Calculated properties

amorphous InGaZnO4 (a-InGaZnO4), O atom (bonded to 1 In, 1 Ga and 1 Zn; to 1 In, 1 Ga and 2 Zn without the defect; 3.20 Å from the defect) at interstitial H (charge -1; as a hydroxyl; nearest metals Ga at 2.5 Å, Ga at 2.5 Å, Zn at 2.6 Å, Zn at 3.0 Å and In at 3.3 Å); r2SCAN (remark: such values missed their lab check; a learned potential made the glass; it may ionize in a larger cell; metals trap two of the electrons, and in HSE06 such forms are almost never as stable as charge +1; includes a lasting rearrangement of the glass); ¹⁷O quadrupolar coupling constant C_Q 4.82 MHz; asymmetry parameter η of the electric field gradient tensor 0.48